Calculated properties

## Y2CoNiAl4 [Amm2]
r²SCAN results
formation energy: -0.59 eV per atom